DFT results

At the AM05 level, Al₃CuPtNi (space group Pmm2) (at 2.5 GPa) shows a DOS near E_F (about ±0.2 eV) of 0.440 states/eV per atom. At the LAK level, ReMoTiTe₆ (space group P3m1) (remark: doubtful) shows a DOS near E_F (about ±0.2 eV) of 0.327 states/eV per atom. According to optB88-vdW, La2Zn5Al3 (space group P-4m2) (at 1.5 GPa) (remark: doubtful) has a DOS near E_F (about ±0.2 eV) of 0.398 states/eV per atom. According to HISS, Ag₄Cu₄Ni (space group I4/mmm) has a DOS near E_F (about ±0.2 eV) of 0.216 states/eV per atom. According to r2SCAN meta-GGA, TiHfSi (space group P4/nmm) has a DOS near E_F (about ±0.2 eV) of 0.747 states/eV per atom. At the AM05 level, CuZr₂AsP (space group P3m1) (at 2.5 GPa) shows a DOS near E_F (about ±0.2 eV) of 0.480 states/eV per atom. At the r2SCAN meta-GGA level, Sc₃Sb₂Se (space group Immm) shows a DOS near E_F (about ±0.2 eV) of 0.369 states/eV per atom, a G_VRH of 46.26 GPa, a Hill Young's modulus E_H of 114.9 GPa, a polycrystalline Poisson's ratio ν (Hill average) of 0.242, a longitudinal acoustic velocity (polycrystalline average) of 5.054 km s⁻¹ and a speed of sound (shear waves, polycrystal) of 2.948 km s⁻¹. At the OFR2 level, Hf₂YN₃ (space group I4/mmm) shows a DOS near E_F (about ±0.2 eV) of 0.234 states/eV per atom. According to OFR2, ZrVCN (space group P4mm) has a DOS near E_F (about ±0.2 eV) of 0.516 states/eV per atom. At the HSE06 hybrid DFT level, In3Te2 (space group R-3m) shows a DOS near E_F (about ±0.2 eV) of 0.316 states/eV per atom. At the HSE06 hybrid DFT level, Mn3Fe3Pt2Ni2 (space group P4mm) shows a DOS near E_F (about ±0.2 eV) of 0.319 states/eV per atom, a spin polarization around the Fermi energy of -31.18 % and a maximum local spin moment of 4.085 μB. At the HSE03 level, Pd₆CoFe (space group P4/mmm) (-2.25% biaxial strain in the (001) plane, other dimensions held) shows a DOS near E_F (about ±0.2 eV) of 0.470 states/eV per atom, a spin polarization around the Fermi energy of -54.70 % and a maximum local spin moment of 3.759 μB. At the HSE06 hybrid DFT level, NiWP (space group P6̄2m) shows a DOS near E_F (about ±0.2 eV) of 0.558 states/eV per atom. According to HSE06 hybrid DFT, Hg₂U (space group P6/mmm) has a DOS near E_F (about ±0.2 eV) of 0.358 states/eV per atom, a spin polarization around the Fermi energy of 9.08 % and a maximum local spin moment of 2.790 μB. At the r2SCAN meta-GGA level, Sn₂CuPd₂Au (space group P3m1) shows a DOS near E_F (about ±0.2 eV) of 0.299 states/eV per atom. According to r2SCAN meta-GGA, Pt₄Co₂Fe₃Mn (space group Pmm2) has a DOS near E_F (about ±0.2 eV) of 0.638 states/eV per atom, a spin polarization around the Fermi energy of -52.93 % and a maximum local spin moment of 3.647 μB. According to DFT-LDA, indium(III) antimonide (InSb) (space group P6₃/mmc) (at 1 GPa) has a DOS near E_F (about ±0.2 eV) of 0.523 states/eV per atom. At the DFT (PBEsol) level, Co₅Cu₃ (space group Pmm2) shows a DOS near E_F (about ±0.2 eV) of 0.938 states/eV per atom, a spin polarization around the Fermi energy of -63.40 % and a maximum local spin moment of 1.606 μB. At the r2SCAN meta-GGA level, Ni₂GdP₂ (space group I4/mmm) (+1.6% uniaxial strain along [100]) shows a DOS near E_F (about ±0.2 eV) of 0.313 states/eV per atom, a spin polarization around the Fermi energy of 1.04 % and a maximum local spin moment of 6.781 μB. At the r²SCAN-L level, SnGaPt₂Mg₄ (space group P6̄m2) (+1% uniaxial strain along [1-100]) shows a DOS near E_F (about ±0.2 eV) of 0.179 states/eV per atom. According to r²SCAN+D3(BJ), As2Te5 (space group C2/m) has a DOS near E_F (about ±0.2 eV) of 0.095 states/eV per atom. At the DFT (PBEsol) level, Al₆CuPtRh (space group P4mm) shows a DOS near E_F (about ±0.2 eV) of 0.434 states/eV per atom. According to DFT (PBEsol), MoHf₂As₆ (space group C222) (remark: doubtful) has a DOS near E_F (about ±0.2 eV) of 0.529 states/eV per atom. According to TM, Cr₂YSi₂ (space group I4/mmm) (+2% biaxial strain in the (001) plane, other dimensions held) has a DOS near E_F (about ±0.2 eV) of 0.480 states/eV per atom, a maximum local spin moment of 2.450 μB, an E_strained − E_unstrained of 10.50 meV atom⁻¹ and a direction-averaged in-plane stress σ_ip (positive for tension) of 4.945 GPa.